Within r²SCAN, from the optical spectrum, LiNb2O5 (space group Cmcm, #63) is found to have an intraband plasma frequency of 1.90 eV.

Li3Ag3H2 (space group R-3m, #166) was studied in r²SCAN, from the optical spectrum, where its intraband plasma frequency equals 6.01 eV.

tetragonal yttrium dicarbide was studied in r²SCAN+rVV10, from the optical spectrum, where its intraband plasma frequency equals 7.02 eV.

Within PBEsol, from the optical spectrum, SrMg2Al2 (space group I4/mmm, #139) (wavelength: 300, thickness: 10) is found to have an intraband plasma frequency of 5.87 eV.